We ran SevenNet-l3i5 (machine-learned potential) on Nb5C2N3 (space group R-3m) and found that its G_H is 108.7 GPa, its Young's modulus E in the Hill approximation is 287.9 GPa, its C11 is 408.9 GPa, its C12 is 189.7 GPa, its C13 is 215.1 GPa and its C33 is 393.4 GPa.
When Pb2LaTaO6 (space group R-3) is calculated with DFT (PBEsol), the calculated E_g is 2.75 eV.
When a sheet of In2SeS is calculated with DFT (PBEsol), the conduction band minimum below the vacuum level is 4.41 eV.
When AlZnScO₄ (space group #160) is calculated with r2SCAN+rVV10 (remark: doubtful: it includes the strain energy of another functional's geometry), the heat of formation is -3.10 eV atom⁻¹.
We ran r2SCAN meta-GGA on SiCO₄ (space group #4) (under biaxial strain of +2.4% in the (010) plane) and found that its lattice constant a is 4.461 Å, its length of lattice vector b is 7.421 Å, its unit cell dimension c is 4.589 Å, its density is 2.603 g/cm3, its average distance from each atom to its closest neighbor is 1.415 Å and its distance from carbon to the closest atom in its first coordination shell is 1.363 Å.
We ran r2SCAN meta-GGA on Fe₃MnB₄ (space group #6) (remark: doubtful: it includes the strain energy of another functional's geometry) and found that its heat of formation is -0.30 eV atom⁻¹.
When V2O4Se (space group C2/m) (at 6 GPa) is calculated with DFT-LDA, the DOS near E_F (about ±0.2 eV) is 0.670 states/eV per atom.
When NiZnAl2 (space group P21/m) (+2% biaxial strain in the (010) plane) is calculated with DFT (PBE), the lattice constant a is 6.371 Å, the length of lattice vector b is 2.866 Å, the unit cell dimension c is 6.429 Å, the density is 5.050 g/cm3, the average distance from each atom to its closest neighbor is 2.501 Å and the distance from nickel to the closest atom in its first coordination shell is 2.451 Å.
We ran DFT-LDA on sulvanite Cu3NbS4 (space group P-43m) (+2% uniaxial strain along [001]) and found that its lowest ω_opt(Γ) (< 0 if imaginary) is 89.80 cm-1.
When wurtzite AlP (space group P63mc) (-1% biaxial strain in the (0001) plane) is calculated with revPBE+D3(BJ) (remark: without LO-TO splitting), the highest phonon wavenumber at q = 0 (without LO–TO splitting) is 459 cm-1.
When In2GaAl3N6 (space group Cm) (+2.4% uniaxial strain along [100]) is calculated with HSE06@PBE, the calculated E_g is 2.55 eV.
When ZnCdLi₂P₂ (space group #160) (uniaxial strain ∥ [1-100]: -3%) is calculated with DFT (PBE), the lattice constant a is 4.115 Å, the unit cell dimension c is 20.77 Å, the density is 4.074 g/cm3, the average distance from each atom to its closest neighbor is 2.506 Å, the distance from lithium to the closest atom in its first coordination shell is 2.491 Å and the longest Li bond length in the first coordination shell is 2.971 Å.
We ran DFT-LDA on Pb₃C₂Ge (space group #156) and found that its DOS near E_F (about ±0.4 eV) is 0.213 states/eV per atom.
We ran r2SCAN meta-GGA on HfMoN2 (space group Imm2) (remark: doubtful: it includes the strain energy of another functional's geometry) and found that its heat of formation is -1.11 eV atom⁻¹.
When GeSi₃O₈ (space group #12) (uniaxial [001] strain of +2%, laterally clamped) is calculated with DFT (PBEsol), the hole effective mass m_h* harmonically averaged over directions is 1.305 mₑ, the strain energy is 3.634 meV/atom and the axial stress under uniaxial loading (tensile positive) is 7.361 GPa.
When Tl₂Ni₃S₂ (space group #166) (under biaxial strain of +1.5% in the (10-10) plane) is calculated with DFT (PBEsol), the unit cell dimension c is 13.91 Å, the density is 9.138 g/cm3, the average distance from each atom to its closest neighbor is 2.319 Å, the distance from thallium to the closest atom in its first coordination shell is 2.690 Å, the longest Tl bond length in the first coordination shell is 2.807 Å and the strain perpendicular to the (10-10) plane is -1.444 %.